| Crystal | Symmetry | System | Theory | Mean distance to the nearest neighbour [Å] | Height between the outermost atoms [Å] | Lattice constant a [Å] |
|---|---|---|---|---|---|---|
| Ni$_{2}$SSe | No. 99 | 2D slab, layer count 1 | rev-vdW-DF2 | 2.235 | 2.515 | 3.775 |